Calculated properties

Compound & System & Functional & Remark & Nuclear quadrupole coupling constant C_Q of ¹⁷O [MHz] & η (EFG) \\
\hline
amorphous InGaZnO4 of low density (5.53 g/cm³) & O atom (neighbours Ga at 1.90 Å (which has 4 O), Zn at 1.95 Å (5 O), In at 2.07 Å (4 O); 2.65 Å from the defect) at an O vacancy holding one H (charge +1; as H on metal; the missing O was bonded to 4 In; nearest metals In at 2.2 Å, In at 2.3 Å, In at 2.5 Å, In at 2.5 Å and Ga at 3.5 Å) & HSE06 on r²SCAN geometries & such values missed their lab check; a learned potential made the glass & 4.57 & 0.47 \\